Relaxed structures from a DFT study of the reaction MoH2Cp2* → MoH2(cyclo[CCHCHCHCH])(Cp)* + H* on Si-terminated tetragonal MoSi2(112) precovered with 15.7 Si per nm²

They can include metastable forms and reference structures, such as a clean host or a free molecule. Learned potentials proposed many of the starting structures, and made any amorphous part.

A slab (Mo32Si106), relaxed in rev-vdW-DF2 with the first 64 atoms held:
138
Lattice="12.8556 0 0 -0.0108 12.8556 0 0 0 30" pbc="T T F"
Si 0.033 0.033 6
Si 6.461 0.033 6
Si 3.244 3.247 6
Si 9.672 3.247 6
Si 0.028 6.461 6
Si 6.456 6.461 6
Si 3.239 9.675 6
Si 9.667 9.675 6
Si 4.03 0.817 6.672
Si 10.458 0.817 6.672
Si 0.814 4.031 6.672
Si 7.242 4.031 6.672
Si 4.025 7.245 6.672
Si 10.453 7.245 6.672
Si 0.808 10.459 6.672
Si 7.236 10.459 6.672
Mo 1.63 1.631 7.32
Mo 8.058 1.631 7.32
Mo 4.841 4.845 7.32
Mo 11.269 4.845 7.32
Mo 1.624 8.059 7.32
Mo 8.052 8.059 7.32
Mo 4.836 11.273 7.32
Mo 11.263 11.273 7.32
Si 5.657 2.445 7.968
Si 12.085 2.445 7.968
Si 2.44 5.659 7.968
Si 8.868 5.659 7.968
Si 5.652 8.873 7.968
Si 12.079 8.873 7.968
Si 2.435 12.087 7.968
Si 8.863 12.087 7.968
Si 0.015 0.015 8.641
Si 6.443 0.015 8.641
Si 3.226 3.229 8.641
Si 9.654 3.229 8.641
Si 0.01 6.443 8.641
Si 6.438 6.443 8.641
Si 3.221 9.657 8.641
Si 9.649 9.657 8.641
Mo 4.042 0.829 9.289
Mo 10.47 0.829 9.289
Mo 0.826 4.043 9.289
Mo 7.253 4.043 9.289
Mo 4.037 7.257 9.289
Mo 10.465 7.257 9.289
Mo 0.82 10.471 9.289
Mo 7.248 10.471 9.289
Si 1.642 1.643 9.937
Si 8.069 1.643 9.937
Si 4.853 4.857 9.937
Si 11.281 4.857 9.937
Si 1.636 8.071 9.937
Si 8.064 8.071 9.937
Si 4.848 11.285 9.937
Si 11.275 11.285 9.937
Si 5.639 2.427 10.609
Si 12.066 2.427 10.609
Si 2.422 5.641 10.609
Si 8.85 5.641 10.609
Si 5.633 8.855 10.609
Si 12.061 8.855 10.609
Si 2.417 12.068 10.609
Si 8.844 12.068 10.609
Mo 0.028 0.018 11.236
Mo 6.451 6.448 11.221
Mo 6.43 0.024 11.285
Mo 3.237 3.247 11.293
Mo 9.665 3.241 11.279
Mo 0.002 6.453 11.327
Mo 3.231 9.659 11.281
Mo 9.66 9.653 11.332
Si 4.057 0.817 11.905
Si 10.464 0.837 11.89
Si 0.816 4.04 11.892
Si 7.272 4.063 11.887
Si 4.04 7.253 11.887
Si 10.48 7.268 11.93
Si 7.242 10.462 11.88
Si 0.828 10.502 11.955
Si 1.612 1.586 12.505
Si 7.996 1.647 12.525
Si 1.605 8.036 12.546
Si 8.005 7.978 12.522
Si 11.259 11.258 12.549
Si 11.275 4.801 12.64
Si 4.837 4.873 12.596
Si 4.855 11.251 12.628
Mo 12.095 2.359 13.191
Mo 5.632 2.461 13.205
Mo 2.365 5.643 13.232
Mo 5.651 8.768 13.201
Mo 2.455 12.051 13.236
Mo 8.754 12.111 13.157
Mo 8.894 5.627 13.267
Mo 12.113 8.906 13.345
Si 3.273 9.605 13.837
Si 6.35 0.097 13.948
Si 9.707 3.137 13.852
Si 3.254 3.328 13.946
Si 12.836 6.446 13.966
Si 9.553 9.818 13.996
Si 11.053 0.187 14.288
Si 6.865 4.552 14.335
Si 4.457 6.774 14.387
Si 3.698 0.988 14.518
Si 0.908 3.808 14.453
Si 7.082 10.522 14.467
Si 0.674 0.596 14.554
Si 10.34 7.328 14.566
Si 0.393 10.998 14.627
Si 7.168 7.14 14.725
Si 8.614 1.091 15.007
Si 1.34 8.601 15.087
Si 6.78 2.412 15.621
Si 3.47 11.246 15.639
Si 9.665 4.736 15.716
Si 4.99 9.205 15.705
Si 11.346 2.818 15.753
Si 2.137 6.452 15.772
Si 11.104 9.872 15.8
Si 4.611 3.402 15.911
Si 8.548 8.702 16.034
Si 5.806 5.613 16.342
Si 11.665 5.952 16.287
Si 5.466 12.467 16.286
Si 10.358 0.788 16.502
Si 0.55 3.507 16.749
Si 1.443 1.261 16.804
Si 1.643 10.343 16.842
Si 6.794 10.362 16.841
Si 3.861 1.319 16.926
Si 4.146 7.253 16.86
Si 7.664 4.198 17.001
Si 10.536 7.929 17.071
Si 0.231 12.131 17.156
Si 10.828 11.57 17.528
Si 0.761 5.694 17.67
